## Cd3Hg2S4Se2Zn (space group P1, triclinic)
PBEsol+D3(BJ) results
remark: doubtful: it includes the strain energy of another functional's geometry
mixing enthalpy with respect to P1 Cd3Hg3S4Se2 and P1 Zn3Cd3S4Se2: -5.768 meV atom⁻¹